According to rev-vdW-DF2, the band of the C-C stretch of CH bonded to two C and Ru (the lower in wavenumber of 2 such; one mode per cell) at the reacting site after the step RuCp2 → Ru(C5H5)* + C5H5* on adsorbate-free Al(111) (1.1 nm² cell) (remark: not checked against measurements; the product may have lower forms) has an infrared intensity (per cell, field normal to the surface) of 2.9 km/mol.
At the r2SCAN+rVV10 level, antipolar orthorhombic (Pbca) Hf0.5Zr0.5O2 with Sr on 6.25% of the cation sites and compensating vacancies on 3.12% of the O sites (clamped to the polar phase's (111) plane at -2% biaxial strain, in its own lowest orientation, one quasi-random Hf15Zr15Sr2O62 cell) (remark: not checked against measurements) shows an energy relative to the polar Pca21 film of -31.2 meV per formula unit.